Calculated properties

With HSE06, we obtain for Ca on Zr's site in HfZrO4 [Cmmm] a Ca–O nearest-neighbour bond length for charge +1 of 2.12 Å, an off-center displacement of Ca (charge state +1) of 0.35 Å, a Ca–O nearest-neighbour bond length for charge -2 of 2.24 Å and an off-center displacement of Ca (charge state -2) of 0.01 Å.